Computed values

Formula; Case; Theory; Remark; Initial-state contribution to the In 1s binding energy shift from the average over In atoms in the defect-free film [eV]; Initial-state ΔBE(In 1s) vs. the same atom without the defect [eV]
amorphous InZnO_x (In/Zn = 2/1); "In atom (bonded to 6 O; 3.61 Å from the defect) at an O vacancy holding two H (charge 0; as two H on metals; the missing O was bonded to 1 In and 2 Zn; nearest metals Zn at 2.0 Å, In at 2.1 Å, Zn at 2.3 Å, In at 3.4 Å and In at 3.4 Å)"; r²SCAN; "not checked against measurements; a learned potential made the glass; with the core hole its sign may differ"; -0.36; 0.04
amorphous InGaO_x (In/Ga = 2/1); "In atom (bonded to 5 O; 3.90 Å from the defect) at interstitial H (charge +1; as a hydroxyl; nearest metals Ga at 2.5 Å, In at 2.7 Å, In at 2.8 Å, Ga at 3.1 Å and In at 3.1 Å)"; r²SCAN; "not checked against measurements; a learned potential made the glass; includes a lasting rearrangement of the glass; without the cell's charged background, about 0.2 eV higher per unit of positive charge; with the core hole its sign may differ"; -0.05; 0.04